Simulation summary

When an O atom (bonded to H and C; accepting an H bond from N, donating an H bond to O) of intact adsorbed hexafluoroacetylacetone (enol) on TiN(111) slab capped by a complete layer of NH in place of the next N plane (θ = 1.08 nm⁻²) is calculated with r2SCAN on r2SCAN+rVV10 geometries (remark: an idealized termination; a bond of the surface opens), the ground-state Bader charge of O is -1.22 e, the QTAIM charge of O in the presence of the core hole, including the hole's charge is -0.76 e and the screening electrons gained by the adsorbate with the core hole (Bader count, which overstates charge transfer) is 0.48.
When Ir migration by the vacancy mechanism in HfN (Fm-3m) (on Hf's site, paired with a vacancy of Hf) is calculated with optB86b-vdW on r2SCAN geometries (remark: the same calculation in r2SCAN missed its lab check), the extrinsic diffusion activation energy (fixed vacancy concentration) is 2.73 eV.
When the Mg(B)–C(N) center in cubic boron nitride (F-43m) (charge -1, spin 1/2, about C3v symmetry, nucleus: B with 1 C at 1.54 Å and 3 N at 1.57 to 1.58 Å, 1.54 Å from the atom with the most spin, mean of 3 alike) is calculated with HSE06 (remark: in a test radical the isotropic part was over 25% off the all-electron value), the isotropic ¹¹B hyperfine coupling constant is -23.0 MHz and the ¹¹B anisotropic hyperfine constant b (A∥ = a + 2b) is 2.95 MHz.
When boundary diffusion of W in hcp Ru along the (11-23)[1-100] symmetric tilt boundary is calculated with r2SCAN (remark: this method missed its lab check), the excess energy of W on a substitutional site over the most favorable W configuration there is 0.00 eV, the energy difference between the substitutional W–vacancy pair on Ru sites and the most stable state of W there is 1.65 eV and the energy of the W interstitial/interstitialcy relative to the lowest-energy W configuration there is 1.75 eV.
We ran r2SCAN ΔSCF on the N(O)–C(O) center in monoclinic zirconium dioxide (charge +3, on the O site with 3 Zr at 2.05 to 2.16 Å, atom: Zr with 5 O at 2.02 to 2.12 Å, 1 N at 2.37 Å and 1 C at 2.49 Å, 2.4 Å from the defect) (remark: such values missed their lab check, which had only other elements) and found that its Zr 3d core-level binding energy shift from the defect-free crystal is 0.78 eV, its Zr 3d BE shift due to initial-state effects, relative to the perfect lattice is 0.79 eV and its screening contribution to the Zr 3d binding-energy shift with respect to the pristine crystal is -0.01 eV.
When an In atom (bonded to 6 O; 3.59 Å from the defect) at an O vacancy (charge 0; the missing O was bonded to 4 Zn; nearest metals Zn at 1.6 Å, Zn at 1.7 Å, Zn at 1.8 Å, Zn at 2.5 Å and In at 3.0 Å) in amorphous oxide of In and Zn in the atomic ratio 1:5 is calculated with r2SCAN (remark: such values missed their lab check, which had only other elements; a learned potential made the glass; it may ionize in a larger cell), the indium-115 quadrupolar coupling C_Q is -106 MHz and the electric-field-gradient (EFG) asymmetry η is 0.88.
We ran r2SCAN on Co(Al) in 2H-aluminum nitride (spin-polarized, total moment 3 μB at charge state -1 and 2 μB at charge state -2) (remark: a real capture probably passes through an excited state; such barriers missed their lab check, and real ones can be far lower) and found that its classical thermal barrier for electron capture from the 1D configuration-coordinate model, starting charge state -1 is 0.08 eV and its nonradiative electron capture barrier in the Marcus approximation, charge state -1 before capture is 0.08 eV.
We ran HSE06 on a near-interface Ga dangling bond (three N neighbours) with an extra F, Al2O3 on Al0.25Ga0.75N(0001) (in the Al0.25Ga0.75N, 0.8 Å away from interface 1 with Al2O3, gallium face (0001)) (remark: one site in one model; the site was built around H, so may be tight; a lower structure may be missing; the passivant also bonds to other atoms; not checked against measurements) and found that its F binding energy (positive if bound) relative to interstitial F 5.1 Å into Al0.25Ga0.75N, Fermi level at the Al0.25Ga0.75N VBM is 3.72 eV.